{"compound": "Bi₂Fe₂O₇", "space_group": "Fd-3m, No. 227", "method": "r²SCAN+U", "bare conduction-electron plasma energy Ep [eV]": 1.87, "energy of the lowest plasmon mode [eV]": 9.41, "solar absorptance at zero transmittance [%]": 71, "visible light transmittance of a 10 nm film [%]": 51, "interband ε2 averaged over 800–2500 nm": 8.3}
{"compound": "ErTmO2Se", "space_group": "P21/m", "method": "r²SCAN shifted to the HSE06 gap", "refractive index n at 589 nm for polarisation normal to (100)": 2.21, "real part of the refractive index for E ∥ b at 589 nm": 2.28, "refractive index along the c axis at 589 nm": 2.38}
{"compound": "ZrTaSe₄", "space_group": "C2/m, No. 12", "method": "r²SCAN+rVV10", "n(Zr 4d) per atom summed over filled states": 2.8, "n(Ta 5d) per atom summed over filled states": 3.7, "n(Se 4p) per atom summed over filled states": 4.4, "EF-referenced center of mass of the occupied Se 4p partial DOS [eV]": -3.51}
{"compound": "Rb₂CoMnS₄", "space_group": "Fddd, No. 70", "method": "r²SCAN+rVV10", "magnitude of the Co quadrupole coupling constant [MHz]": 49.8, "highest-frequency Co NQR line [MHz]": 10.7, "electric field gradient (EFG) Vzz at manganese nuclei [×10²¹ V/m²]": -1.21, "manganese electric field gradient (EFG) asymmetry parameter": 0.39, "magnitude of the Mn quadrupole coupling constant [MHz]": 9.63, "highest-frequency Mn NQR line [MHz]": 2.81}